DFT results

compound	system	method	remark	reduction in lattice thermal conductivity at 300 K [%]	increase in inverse thermal conductivity at 300 K [m K/kW]
β-silicon carbide	F(i) defect, charge state -1, free-carrier scattering neglected, defect concentration 1 × 10²⁰ cm⁻³	r²SCAN + T-matrix and Boltzmann transport	this method missed its lab check on dopants that give free carriers; the defect's scattering is probably a little low; may not be converged in the phonon mesh	38	1.2